First-principles data

rev-vdW-DF2 predicts that SiCl₂CH₂CHCH₂(ads) → CH₂CHCH₂(ads) + SiCl₂(ads) on mixed-terminated (Ni/Si) NiSi(111) (remark: the saddle has no imaginary mode on a rigid slab) has a C-Si distance in the transition state (breaking bond) of 3.16 Å, a net Bader charge on the adsorbate in the transition state of -1.60 e and a zero-point correction to the forward barrier of -0.05 eV.